tetragonal Cd4SeSTe2 in I-4 by TASK -> electron band mass 0.15 m0